Computed values

According to TASK, an interstitial H defect in the near-interface region of an amorphous Al$_2$O$_3$/monolayer MoS$_2$ stack (0.4 Å into the monolayer MoS2 from interface 1, bonded to 1 O at charge +1, bonded to 1 S at charge -1) (remark: one site in one model; shallow levels aren't counted; its depth differs with its charge) has a thermodynamically stable charge state over the entire 1L-MoS$_2$ band gap of 1 e.